r2SCAN with spin–orbit coupling gives FrBaNbS4 in P21/m a r2SCAN-calculated gap including spin-orbit effects of 2.58 eV. r2SCAN with spin–orbit coupling gives NaCO2Br in C2/m a r2SCAN-calculated gap including spin-orbit effects of 4.58 eV. r2SCAN with spin–orbit coupling gives RaPd2S4 in P21/m a r2SCAN-calculated gap including spin-orbit effects of 1.11 eV. r2SCAN with spin–orbit coupling gives MgTeO3·6H2O in R3 a r2SCAN-calculated gap including spin-orbit effects of 4.74 eV.